1. Tl2Zn2Si8O19 (C2, monoclinic): DFT-r2SCAN volume 13.6 Å³/atom
2. C20H25NO4 (P1, triclinic): r2SCAN+rVV10 volume 8.9 Å³/atom
3. Y2GaSi2 (P4/mbm, tetragonal): DFT-r2SCAN volume 20.6 Å³/atom
4. CsLaHgTe3 (Cmcm, orthorhombic): r2SCAN+rVV10 volume 38.9 Å³/atom